DFT results

compound; symmetry; functional; net magnetic moment [μB per atom]
V2MoRh9; R3m; r2SCAN; 0.00
vanadium ruthenium boride VRuB₃; Cmcm; r2SCAN; 0.00